Calculated properties

Formula & Space group & lab value & Functional & Result \\
\hline
sphalerite-type cadmium(II) selenide & - & band gap = 1.7 eV (zincblende, 300 K) & an optimally tuned hybrid with spin-orbit coupling & theoretical band gap 1.81 eV \\
KCu$_2$TaS$_4$ & Ama2 & - & DFT (r2SCAN) & shear modulus 11 GPa; Young's modulus 28 GPa \\
V$_3$N$_2$ & R-3c & - & r2SCAN with the coupling to phonons & Sommerfeld coefficient γ in r2SCAN, with any correction for spin-orbit coupling 15.66 mJ/(mol K²) \\
CuMg2AlSe4 & I-42m & - & DD-RSH-CAM with spin-orbit coupling & theoretical band gap 3.65 eV \\